{"compound": "fragmentation of surface-bound Nb(N(CH3)2) into adsorbed atomic niobium and adsorbed N(CH3)2 on the silicon-terminated NbSi2(10-12) facet", "method": "harmonic transition-state theory on optB88-vdW//rev-vdW-DF2", "remark": "the same calculation in rev-vdW-DF2 missed its lab check on barriers", "log10 of the rate constant of the forward reaction in s⁻¹ at 200 °C": 0.5, "log10 of the rate constant of the forward reaction in s⁻¹ at 300 °C": 2.4, "log10 of the rate constant of the forward reaction in s⁻¹ at 400 °C": 3.8}
{"compound": "unsupported 4-cation-layer Hf0.5Zr0.5O2 (110) slab cleaved from the centrosymmetric orthorhombic Pbcn phase", "system": "Miller indices referred to a 5.0 × 5.7 × 5.2 Å cell, alternating Hf and Zr planes, clean surface", "method": "r²SCAN+rVV10", "remark": "this method missed its lab check", "interlayer relaxation between cation layers 1 and 2 relative to the bulk (numbered from the surface, averaged over both faces) [%]": -0.5, "interlayer relaxation between cation layers 2 and 3 relative to the bulk (numbered from the surface, averaged over both faces) [%]": -0.6}
{"compound": "amorphous In2O3", "system": "In atom (bonded to 5 O; 2.84 Å from the defect) at interstitial H (charge -1; as a hydroxyl; nearest metals In at 2.6 Å, In at 2.7 Å, In at 2.7 Å, In at 2.8 Å and In at 2.9 Å)", "method": "DFT-r2SCAN", "remark": "not checked against measurements; a learned potential made the glass; it may ionize in a larger cell; metals trap two of the electrons, and in HSE06 such forms are almost never as stable as charge +1; without the cell's charged background, about 0.2 eV higher per unit of positive charge; with the core hole its sign may differ", "In 1s BE shift (initial state only) vs. mean In BE of the defect-free film [eV]": 0.37, "initial-state ΔBE(In 1s) vs. the same atom without the defect [eV]": 0.06}
{"compound": "a-InZnO (In:Zn = 5:1)", "system": "In atom (bonded to 5 O; 2.15 Å from the defect) at an O vacancy (charge +2; the missing O was bonded to 4 In; nearest metals In at 2.1 Å, In at 2.2 Å, In at 2.3 Å, In at 2.3 Å and In at 3.4 Å)", "method": "LAK on r²SCAN geometries", "remark": "such values missed their lab check, which had only other elements; a learned potential made the glass; includes a lasting rearrangement of the glass", "¹¹⁵In NMR quadrupolar coupling parameter C_Q [MHz]": 239}
{"compound": "free-standing ZrO2 slab (parent phase: tetragonal P42/nmc, orientation: (100), cation layers: 8)", "system": "3 adsorbed HF per face per 37 Å² surface unit cell, indices based on a 3.6 × 3.6 × 5.2 Å unit cell", "method": "PBEsol on r²SCAN+rVV10 geometries", "remark": "not checked against measurements; it may have no barrier to the lower form; sensitive to the arrangement of H; only metastable", "absolute electrostatic potential energy difference between the vacuum regions on either side of the slab [eV]": 0.26}
{"compound": "amorphous InGaZnO4", "system": "O atom (bonded to 3 In, 1 Ga and 1 Zn; to 3 In and 1 Ga without the defect; 2.79 Å from the defect) at an O vacancy (charge 0; the missing O was bonded to 1 In and 3 Zn; nearest metals Zn at 1.6 Å, In at 1.7 Å, Zn at 1.8 Å, Zn at 2.8 Å and Zn at 3.3 Å)", "method": "DFT-r2SCAN", "remark": "not checked against measurements; a learned potential made the glass; includes a lasting rearrangement of the glass; with the core hole its sign may differ", "O 1s BE shift (initial state only) vs. mean O BE of the defect-free film [eV]": -0.34, "initial-state ΔBE(O 1s) vs. the same atom without the defect [eV]": -0.13}
{"compound": "gaseous NiOI", "system": "name: iodooxonickel", "method": "CCSD(T)//ωB97X-D3(BJ)", "remark": "not checked against measurements; probably a little low, as the bonds to iodine come out too short", "vertical electron affinity (VEA) [eV]": 3.62, "vertical detachment energy of the anion [eV]": 3.68}
{"compound": "gas-phase reaction TiCl(OH)3 → Ti(OH)3 + Cl", "method": "CCSD(T)//PBE0-D3(BJ)", "BDE_298 [kJ/mol]": 405.3}
{"compound": "pristine Cu(111)", "system": "ordered monolayer of the phosphonic acid C18H39O3P (R-PO(OH)2 → RPO3H* + ½ H2, R = octadecyl), molecules packed at 4.55 per nm², 1 to a cell", "method": "optB88-vdW on rev-vdW-DF2 geometries", "remark": "this kind of calculation missed its lab check; such changes were mostly too negative; noisy by about 0.05 eV", "work function change upon coating [eV]": -0.96}
{"compound": "gaseous TaF2Cl3", "system": "name: trichlorodifluorotantalum", "method": "ωB97X-D3(BJ)", "ZPVE [eV]": 0.230, "lowest harmonic frequency [1/cm]": 74, "maximum harmonic vibrational wavenumber [1/cm]": 678}
{"compound": "ZrAuGa", "space_group": "P-6m2", "system": "r2SCAN structure", "method": "PBEsol + Boltzmann transport with a constant relaxation time", "remark": "the same calculation in r2SCAN missed its lab check on Hall coefficients for a constant mean free path; the mean Hall coefficient's sign depends on the scattering that is assumed", "ordinary low-field Hall coefficient R_H for B ∥ a at 295 K (negative for electrons) [×10⁻¹⁰ m³/C]": 13.6, "low-field ordinary Hall coeff. (295 K, B ∥ c, n-type negative) [×10⁻¹⁰ m³/C]": 35.1, "ordinary Hall effect (OHE) coefficient averaged over orientations at 295 K (weak field, negative for electrons) [×10⁻¹⁰ m³/C]": 20.7}
{"compound": "clean germanium-terminated silicon (001) surface, 2×1", "system": "reaction Sn (second layer) + Ge (top layer) → Sn (top layer) + Ge (second layer) (direct exchange between the top two layers; the two bonded atoms swap places directly, with no adatom or vacancy to help), surface cell area 2.36 nm²", "method": "r²SCAN+rVV10", "remark": "a bare dimer is flat rather than buckled in some state", "ZPE correction to the barrier [eV]": -0.03, "zero-point vibrational energy (ZPVE) correction to the reaction energy [eV]": 0.00}
{"compound": "reaction of [Ag(H2O)5]⁺ with C3H3N2⁻ in water yielding dissolved [Ag(C3H4N2)(OH)] plus 4 H2O", "system": "ligand, in any protonation state: imidazole", "method": "r²SCAN-D4/SMD//B3LYP-D4 with no outer waters", "remark": "the same calculation in ωB97M-V/SMD missed its lab check; the method's mean absolute error on like measurements is 8.8 log units; a structure keeps a stray imaginary mode", "decadic logarithm of the complexation constant at 25 °C": 16.8}
{"compound": "amorphous InGaZnO_x (In/Ga/Zn molar ratio 5/1/6)", "system": "In atom (bonded to 6 O; 3.70 Å from the defect) at an O vacancy (charge +2; the missing O was bonded to 2 In and 2 Zn; nearest metals Zn at 1.9 Å, In at 2.2 Å, In at 2.3 Å, Zn at 2.6 Å and Ga at 3.2 Å)", "method": "DFT-r2SCAN", "remark": "such values missed their lab check, which had only other elements; a learned potential made the glass", "¹¹⁵In NMR quadrupolar coupling parameter C_Q [MHz]": -135, "η_Q": 0.71}
{"compound": "bare Mo(110)", "system": "MoOCl4 adsorbed on a full inhibitor layer of acetylacetone (enol) (bound by Hacac → C5H7O2* + ½ H2; 3.3 per nm²), less one molecule per cell,, 1.54 nm² cell", "method": "transition-state theory on rev-vdW-DF2//r²SCAN+rVV10", "remark": "not checked against measurements; with estimated vibrations", "Arrhenius desorption activation energy of the intact molecule at 400 °C [eV]": 3.22, "decadic logarithm of the molecular desorption rate constant in s⁻¹ at 250 °C": -13.5, "decadic logarithm of the molecular desorption rate constant in s⁻¹ at 400 °C": -6.6, "decadic logarithm of the molecular desorption rate constant in s⁻¹ at 550 °C": -2.2}
{"compound": "interstitial O2 in amorphous In-Zn-O (In:Zn = 1:1)", "system": "charge -2, as a peroxide ion, with O bonded to In at 2.20 Å, In at 2.36 Å, In at 2.64 Å, and O bonded to Zn at 2.10 Å, Zn at 2.16 Å, In at 2.19 Å", "method": "DFT-r2SCAN", "remark": "a learned potential made the glass; in a larger cell the conduction band may take its electrons", "interatomic distance in the O–O bond [Å]": 1.495, "highest local vibrational mode frequency of the defect (harmonic, frozen host) [1/cm]": 842, "average partial charge of that oxygen from Bader analysis [e]": -0.74}